DFT results

* layered hexagonal (held flat) GaN with Y on 50% of the cation sites, stress-free, one quasi-random Ga24Y24N48 cell: HSE06 on r2SCAN+rVV10 geometries (remark: this method missed its lab check) theoretical E_g (counting any defect levels) 2.20 eV
* monoclinic (P21/c) Hf0.5Zr0.5O2 with N on 1.56% of the anion sites and F on 1.56% of the anion sites, stress-free, one quasi-random Hf16Zr16O62NF cell: DFT-HSE06 (remark: not checked against measurements) theoretical E_g (counting any defect levels) 5.17 eV
* wurtzite-structure GaN containing 33.3 at.% magnesium and 16.7 at.% niobium relative to total cations, stress-free, one quasi-random Ga24Mg16Nb8N48 cell: DFT-r2SCAN (remark: the same calculation in HSE06 missed its lab check) theoretical E_g (counting any defect levels) 1.54 eV
* polar orthorhombic (Pca21) HfO2, clamped to the polar phase's (001) plane at +2% biaxial strain, in its own lowest orientation: r2SCAN+rVV10 (remark: not checked against measurements) theoretical E_g 4.93 eV